Calculated properties

We ran DFT-r2SCAN on the (10-10) surface of CuIr2O6 (space group P321) and found that its surface energy is 1.4 J/m².

We ran DFT (LDA) on the (311) surface of TiPtZn2 (space group Fm-3m) (remark: perhaps lowered by a distortion) and found that its surface energy is 1.8 J/m².

When Zr2BN(001) (space group #123) is calculated with DFT-r2SCAN, the surface energy is 1.7 J/m².

When the (001) surface of CdZnSn2As4 (space group I-4) is calculated with r2SCAN+rVV10, the surface energy is 0.8 J/m².